[HSE06 (relaxed in HSE06)] interstitial H in a non-crystalline In-Ga-Zn mixed oxide (In:Ga:Zn = 1:2:1 by moles of metal), S6 (171-atom structural model) (remark: a learned potential made the glass; the activation energy is too high, to judge by measurements): long-range migration barrier from the lowest-energy site, charge state +1 = 0.94 eV